DFT results

The Mo interstitial in 4H-SiC (4H polytype, charge +1, spin 1/2, about C3v symmetry, nucleus: Si with 4 C at 1.83 to 1.88 Å, 3.99 Å from the atom with the most spin, mean of 3 alike) was studied in PBEsol on HSE06 geometries (remark: the isotropic part lacks core polarization), where its isotropic HFCC of ²⁹Si equals 1.11 MHz and its anisotropic part b of the silicon-29 hyperfine interaction (where A∥ = a + 2b) equals -0.30 MHz.